First-principles data

tetragonal Mo6VNb (P4/mmm), Zr_Nb, 1/4 substitution by r²SCAN => unit-cell edge length a 4.458 Å, cell parameter along the c axis 6.310 Å, average nearest-neighbor distance at the 8-coordinate dopant site 2.776 Å, relative variation of the volume per atom 0.592 %